First-principles data

Q: What does r2SCAN give for GaSnO(BO₃) (space group #62)?
A: The mean Ga on-site force constant is 292 N/m, the mean Sn on-site force constant is 163 N/m, the mean B on-site force constant is 608 N/m and the mean O on-site force constant is 309 N/m.

Task: estimate the r2SCAN result for CaCuSF (space group #129).
Answer: 298 K rms displacement ⟨u_c²⟩^(1/2) of fluorine atoms 0.098 angstrom and root mean square atomic displacement (F, ⊥ c, 298 K) 0.089 angstrom

Q: What does r2SCAN+rVV10 give for hexagonal BN?
A: The mean B on-site force constant is 634 N/m and the mean N on-site force constant is 657 N/m.

Task: estimate the r2SCAN result for MgHgSeS (space group #160).
Answer: hole polaron coupling constant α 1.4 and dimensionless Fröhlich coupling strength for conduction electrons 0.58

Q: What does HSE06+SOC give for positive charge carriers (holes) in BaSrHf₂O₆ (space group #121)?
A: The S at carrier concentration 1e+18 cm⁻³ and T = 300 K is 744 μV K⁻¹, the S at carrier concentration 1e+19 cm⁻³ and T = 300 K is 546 μV K⁻¹, the S at carrier concentration 1e+20 cm⁻³ and T = 300 K is 348 μV K⁻¹ and the S at carrier concentration 1e+21 cm⁻³ and T = 300 K is 157 μV K⁻¹.

Task: estimate the r2SCAN+rVV10 and r2SCAN result for AgInSeS (space group #9).
Answer: max. e31,f (clamped film) 0.46 C/m2 and largest energy harvesting figure of merit e31,f²/ε 2.2 GPa

Task: estimate the r2SCAN+SOC result for positive charge carriers (holes) in Sr₃Sc₂TeO₉ (space group #164).
Answer: S at carrier concentration 1e+18 cm⁻³ and T = 600 K 750 μV K⁻¹, S at carrier concentration 1e+19 cm⁻³ and T = 600 K 552 μV K⁻¹, S at carrier concentration 1e+20 cm⁻³ and T = 600 K 358 μV K⁻¹ and S at carrier concentration 1e+21 cm⁻³ and T = 600 K 184 μV K⁻¹

Q: What does HSE06+SOC give for Cs₂SnAs₂ (space group #72)?
A: The conductivity-to-relaxation-time ratio (undoped, a direction, 900 K) is 0.00011 ×10¹⁸ per Ω m s, the intrinsic electrical conductivity in the b direction divided by the relaxation time at 900 K is 0.00010 ×10¹⁸ per Ω m s and the intrinsic electrical conductivity in the c direction divided by the relaxation time at 900 K is 0.00047 ×10¹⁸ per Ω m s.